Calculated properties

sodium scandium bismuth oxide NaScBi₂O₆ [R3], ε_biax = +3% in the (0001) plane; r²SCAN (remark: doubtful); ⟨ε_∞⟩: 6.296; directionally averaged long-wavelength refractive index: 2.509
In₂Ga₂As₃Sb [P3m1], ε_biax = -0.5% in the (0001) plane; rev-vdW-DF2; volume: 27.6 Å³ per atom
Rb₂Ca₂SbBi [P4mm]; r2SCAN+D4; static dielectric constant κ: 10.6
BSi₂P [I4̄2d], 4 GPa; PET-OMAD-S (machine-learned potential); volume: 14.6 Å³ per atom
LiCdSeI [R3m]; DFT-LDA; calculated band gap: 1.20 eV
MnP-type NiSi [Pnma], ε_biax = +1% in the (100) plane; GGA-PBEsol (remark: doubtful); density of states N(E) averaged over approximately E_F ± 0.2 eV: 0.248 states/eV per atom
HfPdIn [P63/mmc]; r2SCAN+SOC; formation enthalpy: -0.55 eV per atom
cesium lithium aluminum fluoride Cs₂LiAlF₆ [P3̄m1], using the Cs₂LiRhF₆ cell parameters; TM; calculated minimum direct band gap: 7.196 eV